DFT results

1. ScTaSbO6 (P4_2nm): r2SCAN meta-GGA unscreened Drude ħω_p 1.73 eV, lowest plasmon energy 1.11 eV, transparency window width above the plasmon energy 0.63 eV, fraction of incident sunlight absorbed by an opaque specimen 77 %, fraction of daylight transmitted by a 10-nm-thick film 68 %, hyperbolic window width 0.00 eV
2. FePt3 (P63/mmc): r2SCAN meta-GGA unscreened Drude ħω_p 5.03 eV, lowest bare plasma energy over all polarisations 4.70 eV, Q_LSP (−ε′/ε″) at 633 nm 0.17, fraction of incident sunlight absorbed by an opaque specimen 35 %, fraction of daylight transmitted by a 10-nm-thick film 11 %, hyperbolic window width 0.00 eV
3. Ca2Au3InAl4 (P-4m2): r2SCAN meta-GGA unscreened Drude ħω_p 5.60 eV, lowest bare plasma energy over all polarisations 4.60 eV, lowest plasmon energy 12.63 eV, Q_LSP (−ε′/ε″) at 633 nm 0.60, fraction of incident sunlight absorbed by an opaque specimen 34 %, fraction of daylight transmitted by a 10-nm-thick film 32 %
4. ZrV2Ga2 (I4/mmm): r2SCAN meta-GGA unscreened Drude ħω_p 3.63 eV, lowest bare plasma energy over all polarisations 3.01 eV, lowest plasmon energy 17.31 eV, fraction of incident sunlight absorbed by an opaque specimen 45 %, fraction of daylight transmitted by a 10-nm-thick film 19 %, hyperbolic window width 0.00 eV
5. HfMoAl (Imma): r2SCAN meta-GGA unscreened Drude ħω_p 4.32 eV, lowest bare plasma energy over all polarisations 4.07 eV, lowest plasmon energy 18.47 eV, Q_LSP (−ε′/ε″) at 633 nm 0.15, fraction of incident sunlight absorbed by an opaque specimen 38 %, fraction of daylight transmitted by a 10-nm-thick film 20 %
6. Sr2Au6Si3 (P-62m): r2SCAN meta-GGA unscreened Drude ħω_p 4.21 eV, lowest bare plasma energy over all polarisations 3.55 eV, lowest plasmon energy 12.47 eV, Q_LSP (−ε′/ε″) at 633 nm 0.33, fraction of incident sunlight absorbed by an opaque specimen 40 %, fraction of daylight transmitted by a 10-nm-thick film 31 %
7. Ta4Pt5Zn (P4/mmm): r2SCAN meta-GGA unscreened Drude ħω_p 5.58 eV, lowest bare plasma energy over all polarisations 4.22 eV, lowest plasmon energy 13.93 eV, Q_LSP (−ε′/ε″) at 633 nm 0.17, fraction of incident sunlight absorbed by an opaque specimen 37 %, fraction of daylight transmitted by a 10-nm-thick film 18 %
8. La2Au4SnBi (P-3m1): r2SCAN meta-GGA unscreened Drude ħω_p 3.47 eV, lowest bare plasma energy over all polarisations 2.86 eV, lowest plasmon energy 12.14 eV, Q_LSP (−ε′/ε″) at 633 nm 0.24, fraction of incident sunlight absorbed by an opaque specimen 43 %, fraction of daylight transmitted by a 10-nm-thick film 30 %
9. HfTa5Mn6 (Cmmm): r2SCAN meta-GGA unscreened Drude ħω_p 4.71 eV, lowest bare plasma energy over all polarisations 4.53 eV, lowest plasmon energy 22.01 eV, fraction of incident sunlight absorbed by an opaque specimen 44 %, fraction of daylight transmitted by a 10-nm-thick film 11 %, hyperbolic window width 0.00 eV
10. Sr2Pd3Sb2 (C2/m): r2SCAN meta-GGA unscreened Drude ħω_p 3.52 eV, lowest bare plasma energy over all polarisations 1.70 eV, lowest plasmon energy 12.59 eV, fraction of incident sunlight absorbed by an opaque specimen 52 %, fraction of daylight transmitted by a 10-nm-thick film 37 %, hyperbolic window width 0.21 eV
11. NbSi (P2_13): r2SCAN meta-GGA unscreened Drude ħω_p 3.94 eV, lowest plasmon energy 19.77 eV, fraction of incident sunlight absorbed by an opaque specimen 46 %, fraction of daylight transmitted by a 10-nm-thick film 23 %, absorptive part ε_2 of the interband dielectric function averaged from 800 to 2500 nm 33
12. Ru2PdZn9 (P4/mmm): r2SCAN meta-GGA unscreened Drude ħω_p 4.16 eV, lowest bare plasma energy over all polarisations 3.83 eV, lowest plasmon energy 14.75 eV, Q_LSP (−ε′/ε″) at 633 nm 0.19, fraction of incident sunlight absorbed by an opaque specimen 41 %, fraction of daylight transmitted by a 10-nm-thick film 33 %
13. Ni2PtCu2Ga2 (C2/m): r2SCAN meta-GGA unscreened Drude ħω_p 5.65 eV, lowest bare plasma energy over all polarisations 4.78 eV, lowest plasmon energy 16.49 eV, Q_LSP (−ε′/ε″) at 633 nm 0.27, fraction of incident sunlight absorbed by an opaque specimen 36 %, fraction of daylight transmitted by a 10-nm-thick film 25 %
14. Ag9Zn2Ga (P4/mmm): r2SCAN meta-GGA unscreened Drude ħω_p 7.81 eV, lowest bare plasma energy over all polarisations 7.56 eV, Q_LSP (−ε′/ε″) at 633 nm 2.7, fraction of incident sunlight absorbed by an opaque specimen 14 %, fraction of daylight transmitted by a 10-nm-thick film 39 %, hyperbolic window width 0.00 eV
15. Ti2TaGaC2 (P6_3/mmc): r2SCAN meta-GGA unscreened Drude ħω_p 3.18 eV, lowest bare plasma energy over all polarisations 3.06 eV, lowest plasmon energy 18.31 eV, fraction of incident sunlight absorbed by an opaque specimen 45 %, fraction of daylight transmitted by a 10-nm-thick film 24 %, hyperbolic window width 0.00 eV
16. PdAgAu2 (P4/mmm): r2SCAN meta-GGA unscreened Drude ħω_p 6.95 eV, lowest bare plasma energy over all polarisations 6.48 eV, Q_LSP (−ε′/ε″) at 633 nm 0.68, fraction of incident sunlight absorbed by an opaque specimen 31 %, fraction of daylight transmitted by a 10-nm-thick film 32 %, hyperbolic window width 0.00 eV